DFT-PBEsol predicts that PdAuSn (F-43m, cubic) (remark: without LO-TO splitting) has a highest optical phonon frequency at Γ of 166 cm-1.
DFT-PBEsol predicts that BeZn3Te4 (R3m, rhombohedral) (strained +4.5% in shear between [1-100] and [0001]) has a theoretical minimum direct energy gap of 1.507 eV.